HSE06@PBE gives tetragonal HfZrO4 in P-4m2, no. 115 (+1% isotropic strain within the (001) plane) a computed Eg^dir of 6.218 eV.